{"compound": "Ta₂ScBa₃O₉", "space_group": "P3̄m1", "method": "r²SCAN", "lattice parameter along the a axis [Å]": 5.814, "c [Å]": 7.124}
{"compound": "ZnBa₂", "space_group": "I4/mmm", "method": "r²SCAN", "lattice parameter along the a axis [Å]": 4.151, "c [Å]": 15.24, "volumetric mass density [g/cc]": 4.300, "mean nearest-neighbour distance [Å]": 3.501, "closest atom–atom distance [Å]": 3.501}
{"compound": "CoCr₂B₂", "space_group": "P4/mbm", "method": "r²SCAN", "lattice parameter along the a axis [Å]": 5.483, "c [Å]": 2.976, "volumetric mass density [g/cc]": 6.850, "mean nearest-neighbour distance [Å]": 2.037, "closest atom–atom distance [Å]": 1.795}
{"compound": "Pt₇Rh₅", "space_group": "C2/m", "system": "point defect Al_Pt (next to 6 Pt and 6 Rh), 1 in every 21 substituted", "method": "r²SCAN", "lattice parameter along the a axis [Å]": 11.64, "cell length b [Å]": 3.862, "c [Å]": 8.699, "doped-site bond distance d_avg, averaged over the 12 nearest neighbours [Å]": 2.701, "ΔV/V (per-atom volumes) [%]": -0.404}